First-principles data

## hydroxylated anatase TiO2(001) surface (4.7 terminal OH/nm²), surface O atom (bonded to 2 Ti, and to O of the adsorbate; 2.0 Å below the adsorbate-free surface's top heavy atom) beside adsorbed atomic O, coverage 0.78 per nm²
r2SCAN+rVV10 results
remark: the real surface's full reconstruction is left out; a bond of the surface opens
shortest bond length O-Ti: 2.08 Å
longest bond length O-Ti: 2.18 Å
bond length O-O (to the adsorbate): 1.47 Å